{"formula": "ScBiCa2O6", "sg": "No. 14", "xc": "DFT-HSE06", "theoretical band gap Eg [eV]": 3.7}
{"formula": "Re4V2Ta4O29", "sg": "No. 155", "xc": "DFT-HSE06", "theoretical band gap Eg [eV]": 2.4}